Calculated properties

Li2CaC in Fm-3m | r2SCAN | net magnetic moment: 0.00 μB per atom
Ca₇SCl₁₂ in R3̄, #148 | r2SCAN | net magnetic moment: 0.00 μB per atom
Sr2Pd2In in C2/c | r2SCAN, for the best-conducting or the mean polarisation | energy of the lowest plasmon for the best-conducting or the mean polarisation: 6.85 eV
CuYSi in P6₃/mmc, #194 | PBEsol, quasi-harmonic to first order | mean linear thermal expansion at 300 K by PBEsol: 8.9 10⁻⁶/K | mean linear thermal expansion from 300 to 1000 K by PBEsol: 9.6 10⁻⁶/K | mean Grüneisen parameter at 300 K by PBEsol: 1.19 | thermal pressure coefficient at 300 K by PBEsol: 2.54 MPa/K
AlGa₄GeSb₄ in I4̄, #82 | PBEsol, quasi-harmonic to first order | mean linear thermal expansion at 300 K by PBEsol: 6.1 10⁻⁶/K | mean linear thermal expansion from 300 to 1000 K by PBEsol: 6.7 10⁻⁶/K | mean Grüneisen parameter at 300 K by PBEsol: 0.67 | thermal pressure coefficient at 300 K by PBEsol: 0.96 MPa/K
t-SnBaF₄ | HSE06 | calculated least direct gap: 4.51 eV
InKTe₂ in I4/mcm, #140 | DD-RSH-CAM with spin-orbit coupling | calculated excess of the least direct gap over the band gap by DD-RSH-CAM: 0.37 eV
BaN₆ in P6₃/m, #176 | r2SCAN, for the best-conducting or the mean polarisation (remark: above a zero of ε1 at 0.26 eV that is too damped to count) | energy of the lowest plasmon for the best-conducting or the mean polarisation: 2.48 eV